Simulation summary

compound, symmetry, functional, remark, result, measured
Ag2CdSiS4, Pmn21, r2SCAN, -, high-frequency dielectric constant ε_∞ 5.78; ionic dielectric constant 3.01; optical refractive index 2.40; optical birefringence 0.085; normal-incidence reflectance below the band gap 0.170; α_e 26.1 Å³ per formula unit, -
palladium dioxide (PdO₂), Pnnm, HSE06, -, high-frequency dielectric constant ε_∞ 12.0; optical refractive index 3.46; optical birefringence 0.221; normal-incidence reflectance below the band gap 0.304; α_e 5.88 Å³ per formula unit, -
C₆H₄Cl₂N₂Ni, Pnma, HSE06, -, high-frequency dielectric constant ε_∞ 2.91; optical refractive index 1.71; optical birefringence 0.216; normal-incidence reflectance below the band gap 0.068; α_e 17.7 Å³ per formula unit, -
La₂O₆Se, C2/c, HSE06, -, high-frequency dielectric constant ε_∞ 3.63; optical refractive index 1.91; optical birefringence 0.053; normal-incidence reflectance below the band gap 0.097; α_e 14.4 Å³ per formula unit, -
Ho2ZnS4, Pnma, r2SCAN, -, high-frequency dielectric constant ε_∞ 5.51; ionic dielectric constant 7.92; optical refractive index 2.35; optical birefringence 0.014; normal-incidence reflectance below the band gap 0.162; α_e 23.7 Å³ per formula unit, -
F₄MgMn, C2/c, r2SCAN+U and HSE06, -, high-frequency dielectric constant ε_∞ 2.15; ionic dielectric constant 6.06; optical refractive index 1.47; optical birefringence 0.022; normal-incidence reflectance below the band gap 0.036; α_e 4.54 Å³ per formula unit, "F4MgMn (phase not stated): refractive index 1.42 (at 589 nm, middle principal value)"
CuGaSnS4, I-4, HSE06, -, high-frequency dielectric constant ε_∞ 6.23; optical refractive index 2.50; optical birefringence 0.033; normal-incidence reflectance below the band gap 0.183; α_e 23.4 Å³ per formula unit, -
CaH₆N₃Rb, C2/c, r2SCAN, has imaginary modes, high-frequency dielectric constant ε_∞ 2.72; optical refractive index 1.65; optical birefringence 0.096; normal-incidence reflectance below the band gap 0.060; α_e 11.2 Å³ per formula unit; largest ω_LO among the polar modes 3493 cm^-1, -
AsS₃Sc, Pnma, r2SCAN and r2SCAN+rVV10, -, high-frequency dielectric constant ε_∞ 7.58; ionic dielectric constant 8.49; optical refractive index 2.75; optical birefringence 0.441; normal-incidence reflectance below the band gap 0.218; α_e 18.2 Å³ per formula unit, -
SrCa2Se3, P-3m1, r2SCAN and r2SCAN+rVV10, -, high-frequency dielectric constant ε_∞ 4.99; ionic dielectric constant 5.61; optical refractive index 2.23; optical birefringence 0.002; normal-incidence reflectance below the band gap 0.145; α_e 22.3 Å³ per formula unit, -
AuCsTe, Pmma, r2SCAN and r2SCAN+rVV10, -, high-frequency dielectric constant ε_∞ 5.55; ionic dielectric constant 2.69; optical refractive index 2.36; optical birefringence 0.745; normal-incidence reflectance below the band gap 0.163; α_e 16.8 Å³ per formula unit, -
cubic PbZrO3, Pm-3m, r2SCAN, has imaginary modes, high-frequency dielectric constant ε_∞ 6.17; optical refractive index 2.48; optical birefringence 0.000; normal-incidence reflectance below the band gap 0.182; α_e 10.9 Å³ per formula unit; largest ω_LO among the polar modes 690 cm^-1, "PbZrO3 (Pbam): electronic permittivity 4.8, refractive index 2.2 (at 589 nm, greatest principal value)"